Calculated properties

hydroxyl-covered wurtzite-type ZnO(0001) bearing 5.6 bridge-bonded OH groups per square nanometer, Zn atom (in C2H5OZn; bonded to O, and to 2 O of the surface) of the adsorbed product of the step O-ZnEt* + N2O → O-Zn(OEt)* + N2 (earlier: ZnEt2 binds at O-H and loses Et as C2H6), surface coverage 0.92 nm⁻² by PBEsol ΔSCF on r²SCAN+rVV10 geometries (remark: its lab check passed, but had no case like this; the slab has an unscreened polarization field; the slab's own field lowers the top's lines by roughly 0.2 eV against the substrate's; its calibration, in a metal, may not carry over; the product may have lower forms) → Zn 2p3/2 binding energy (referenced to the vacuum level of the adsorbate-free surface, calibrated to one measured line) 1024.71 eV